Within rev-vdW-DF2, TiNBr3* decomposition to TiBr3* + N* on the mixed N–Ti termination of TiN(100) (remark: the saddle has no imaginary mode on a rigid slab) is found to have a Ti-N bond length in the transition state (breaking bond) of 2.89 angstrom, a net atomic Bader charges summed over the adsorbate in the transition state of -1.07 e and a ΔE_ZPE‡ for the forward reaction of -0.02 eV.